First-principles data

[r2SCANh] magnesium ruthenium tungsten oxide (Mg11RuW12O48) [#5]: volume = 11 Å³/atom